{"compound": "amorphous mixed oxide of indium, gallium and zinc in the atomic proportions 2:1:3", "system": "O atom (neighbours Ga at 1.81 Å (which has 4 O), Zn at 2.05 Å (4 O), In at 2.16 Å (6 O)), defect-free, quenched sample 5, 1 eV broadening, energy scale calibrated to ZnO's measured peak", "method": "r²SCAN with a full core hole", "remark": "such values missed their lab check; a learned potential made the glass", "O K-edge absorption onset at a cross section of 0.25 Mb [eV]": 531.72, "center of mass of the O K-edge XAS spectrum between 528 and 548 eV [eV]": 538.38, "1st peak energy in O K-XANES (of 2 peaks) [eV]": 534.1, "O K-edge XAS peak position (peak 2 of 2) [eV]": 535.8}